First-principles data

- vacancy-compensated Mg-doped Pca2₁ HfO₂, Mg on 3.12% of cation sites and vacancies on 1.56% of O sites, Hf₃₁MgO₆₃ SQS (one configuration), (111) film strained biaxially by +3%, collective polarization reversal, o-t-o path: r2SCAN+rVV10 (remark: the tetragonal structure is no minimum here, so the path may pass by others) mean anion displacement between the two polarization states, relative to the cations 0.456 Å, path-averaged effective charge of an anion -1.93 e
- vacancy-compensated Gd-doped Pca2₁ Hf₀.₅Zr₀.₅O₂, Gd on 6.25% of cation sites and vacancies on 1.56% of O sites, Hf₁₅Zr₁₅Gd₂O₆₃ SQS (one configuration), (111) film strained biaxially by +1%, collective polarization reversal, o-t-o path: r2SCAN+rVV10 (remark: the tetragonal structure is distorted) mean anion displacement between the two polarization states, relative to the cations 0.518 Å, path-averaged effective charge of an anion -1.95 e